Computed values

an O vacancy near the interface of amorphous Al2O3 on amorphous In3GaZn2O8, 1.3 Å into the amorphous Al2O3 from interface 1 / DFT (r2SCAN) (remark: one site in one model; one charge is only metastable; a nearby site is lower; a lower state of another sort isn't counted; a lower structure may be missing; the same calculation in HSE06 missed its lab check) / (+2/+1) charge transition level above the a-In3GaZn2O8 VBM 2.42 eV / (+2/0) charge transition level above the a-In3GaZn2O8 VBM 2.10 eV
W_In with added H near the a-HfO2/a-In3GaZn2O8 interface, distance from interface 1 into the amorphous In3GaZn2O8: 3.0 Å / HISS (remark: one site in one model; one charge is only metastable; the glass itself may hold the carrier; the passivant doesn't stay bonded at the defect; the same calculation in HSE06 missed its lab check) / (+3/+2) charge transition level above the a-In3GaZn2O8 VBM 3.30 eV